Computed values

At the r2SCAN meta-GGA level, Ag2ZnSiO4(010) (space group #7) shows an ionization energy of 5.68 eV. According to r2SCAN meta-GGA, the (11-20) surface of WO3 (space group P63) has an ionization energy of 8.46 eV. At the r2SCAN meta-GGA level, InAlO3(0001) (space group #148) shows an ionization energy of 5.93 eV. According to r2SCAN meta-GGA, delafossite CuNbN2(01-12) has an ionization energy of 4.96 eV. At the r2SCAN+rVV10 level, the (10-1) face of Na3SbO4 (sodium orthoantimonate) (space group #13) shows an ionization energy of 5.39 eV. At the r2SCAN meta-GGA level, the (100) surface of Na2Sr4(O2)5 (space group C2/c) shows an ionization energy of 3.08 eV. At the r2SCAN meta-GGA level, LiHoS2(0001) (space group #166) (remark: 4f levels left out) shows an ionization energy of 4.91 eV. At the r2SCAN meta-GGA level, corundum-type gallium oxide(0001) shows an ionization energy of 6.99 eV. According to r2SCAN meta-GGA, Ba3SbBO3(11-28) (space group #194) has an ionization energy of 2.81 eV. According to r2SCAN+rVV10, the (11-20) surface of AlBPN (space group R3m) has an ionization energy of 5.16 eV. At the r2SCAN meta-GGA level, the (001) face of Zn2P2S6 (zinc phosphorus trisulfide) (space group #12) shows an ionization energy of 6.35 eV. At the r2SCAN meta-GGA level, the (101) face of ThMo2O8 (thorium molybdate) (space group #126) shows an ionization energy of 8.00 eV. According to r2SCAN meta-GGA, the (100) face of HoOF (holmium oxyfluoride) (space group #62) (remark: 4f levels left out) has an ionization energy of 6.51 eV. At the r2SCAN meta-GGA level, Li4CaMg2Si2N6(13-1) (space group #12) shows an ionization energy of 3.30 eV. According to r2SCAN+U+rVV10, the (001) surface of NaNi2CoO6 (space group I41/amd) (no spin) has an ionization energy of 6.96 eV. At the r2SCAN meta-GGA level, Pt2Sc2O7(110) (space group #227) shows an ionization energy of 5.93 eV.